crystal	case	theory	remark	θ$_{eq}$(200 °C, 10 Pa O$_{2}$) [per nm²]	θ$_{eq}$(300 °C, 10 Pa O$_{2}$) [per nm²]	θ$_{eq}$(400 °C, 10 Pa O$_{2}$) [per nm²]
layer of adsorbed O atoms on Ni/Si-terminated NiSi(010) (lattice parameters b < a < c)	1.16 nm² cell	harmonic free energies on rev-vdW-DF2	not checked against measurements; rough, and ignores reactions; a lower bound, as no denser layer was counted	17.3	17.3	17.3